At the DD-PBE0 on HSE06 geometries level, the La_Hf defect in ordered Hf₀.₅Zr₀.₅O₂ [Pc] (polar orthorhombic phase, Hf and Zr in alternate (001) planes, charge +2, spin 3/2, about C1 symmetry, nucleus: O with 1 O at 2.08 Å, 2 Hf at 2.19 to 2.26 Å and 2 Zr at 2.22 to 2.34 Å, 6.34 Å from the atom with the most spin) (remark: a lower, rearranged state exists; the defect's images may have set the spin's place) shows a Fermi contact hyperfine coupling a_iso of ¹⁷O of -21.8 MHz, an anisotropic part b of the ¹⁷O hyperfine interaction (A∥ = a_iso + 2b) of -21.8 MHz, a ¹⁷O NQCC of -6.31 MHz and a ∫(ρ↑ − ρ↓) dV over the atom's Voronoi cell of 0.399 electrons.
According to r2SCAN on HSE06 geometries, the (F_O + V_O) complex in baddeleyite-type HfO₂ (charge -2, spin 1/2, on the O site with 4 Hf at a mean 2.20 Å and the O site with 3 Hf at a mean 2.08 Å, about C1 symmetry, nucleus: O with 3 Hf at 2.02 to 2.11 Å, 3.63 Å from the atom with the most spin) (remark: in a test radical the isotropic part was over 25% off the all-electron value) has a Fermi contact hyperfine coupling a_iso of ¹⁷O of -8.50 MHz and an anisotropic part b of the ¹⁷O hyperfine interaction (A∥ = a_iso + 2b) of -2.08 MHz.